First-principles data

When Y3RuAg2 in P4/mmm, tetragonal is calculated with r2SCAN, the formation enthalpy is -0.4 eV atom⁻¹.

We ran r²SCAN+U shifted to the HSE06 gap on Pb2CoPuO6 in C2/m, monoclinic and found that its zero-frequency electronic refractive index is 2.55, its ε_inf is 6.49, its refractive index at a wavelength of 589 nm is 2.90, its long-wavelength birefringence is 0.100, its Δn at 589 nm is 0.138 and its direct absorption onset at α = 1 μm⁻¹ is 2.04 eV.

When C8H5BF3IO4 in P-1, triclinic is calculated with r²SCAN+rVV10, the m_h* at 8° from [1−10] is 2.2 m₀ and the m_h* at 9° from [110] is 4.0 m₀.

When Li2PuO4 in Pnma is calculated with r²SCAN shifted to the HSE06 gap, the n_a(589 nm) is 2.21, the refractive index n_b at 589 nm is 2.57 and the n (E ∥ c, λ = 589 nm) is 2.43.

We ran r2SCAN on Ho2Ni2Al in Immm, orthorhombic and found that its ε_1 at 633 nm is -1.8 and its imaginary dielectric function ε_2(633 nm) is 19.

We ran r2SCAN on ScPtSn in P-62c, hexagonal and found that its Im ε_inter at ħω = 0.5 eV is 26, its Im ε_inter at ħω = 0.75 eV is 13, its Im ε_inter at ħω = 1 eV is 22, its Im ε_inter at ħω = 1.25 eV is 29, its Im ε_inter at ħω = 1.5 eV is 23 and its Im ε_inter at ħω = 2 eV is 22.

We ran r2SCAN on Sc3Zn2Si3 in Cmcm, orthorhombic and found that its 3d-projected local density of states at the Fermi level per eV per scandium atom is 0.88, its 3d-projected local density of states at the Fermi level per eV per zinc atom is 0.018 and its 3p-projected local density of states at the Fermi level per eV per silicon atom is 0.19.

When YNiPb in Pnma, orthorhombic is calculated with r2SCAN, the mean interband ε″ (800–2500 nm) is 21.

When C9H10ClN3O in P-1, triclinic is calculated with r²SCAN+rVV10, the electron effective mass m* is 5.10 m₀.

When SrNb2As2 in I4/mmm, tetragonal is calculated with r2SCAN, the elastic modulus c11 is 135 GPa, the elastic modulus c12 is 97.1 GPa, the elastic modulus c13 is 48.2 GPa, the elastic modulus c33 is 118 GPa, the elastic modulus c44 is 29.1 GPa and the elastic modulus c66 is 71.1 GPa.

We ran r2SCAN on dimanganese arsenide (Mn2As) in Pnma, orthorhombic and found that its N(E_F) is 0.31 per eV per atom.

When ordered CeGa0.5Al2.5 in Amm2, orthorhombic is calculated with r2SCAN, the cell volume per atom is 21 A^3/atom.

We ran r2SCAN on V10Ga6N in P-31m, trigonal and found that its N 2p orbital occupancy per atom is 4.1 and its occupied N 2p band center relative to the Fermi level is -5.80 eV.

We ran r²SCAN+U shifted to the HSE06 gap on NiCr2TiO6 in R3, rhombohedral and found that its zero-frequency electronic refractive index is 2.27, its ε_inf is 5.15, its refractive index at a wavelength of 589 nm is 2.35, its long-wavelength birefringence is 0.029, its Δn at 589 nm is 0.029 and its Abbe number is 20.

We ran r2SCAN on CaBi2O4 in C2/m and found that its Bi 6s orbital occupancy per atom is 1.7, its VBM-referenced center of mass of the occupied Bi 6s partial DOS is -8.25 eV, its Bi 6p orbital occupancy per atom is 1.5, its VBM-referenced center of mass of the occupied Bi 6p partial DOS is -3.15 eV, its O 2p orbital occupancy per atom is 5.1 and its VBM-referenced center of mass of the occupied O 2p partial DOS is -2.02 eV.

When Fe14RhIr in P4/mmm is calculated with r2SCAN, the DOS at E_F with SOC is 0.61 per eV per atom and the cohesive energy including spin-orbit coupling is 4.84 eV atom⁻¹.